Simulation summary

crystal  space group  method  magnetic moment per atom [Bohr magnetons per atom]
BaSi₃P₂S₄  C2/c  r²SCAN+rVV10  0.00
BaCuScS3  Cmcm  DFT-HSE06  0.00
Co₂Cs₈S₅I₃  Cm  r²SCAN+rVV10  0.06
MgTiCo2  Fm-3m  DFT-PBE  0.00
Pd₇As₂Te₂  Imm2  DFT-r2SCAN  0.00
IrOs₂CoRe₄  Amm2  DFT-r2SCAN  0.00
LaC9  P-3m1  r²SCAN+rVV10  0.00
MoCr2C2N  R-3m  DFT-PBE  0.00
Al₃LuSe₆  P622  r²SCAN+rVV10  0.00
GeSiH₂Cl₆  Cm  r²SCAN+rVV10  0.00
Sn₂Cu₂Rb₃Cl₁₃  Pmm2  r²SCAN+rVV10  0.00
AgNa₂SbS₄  I4̄  DFT-r2SCAN  0.00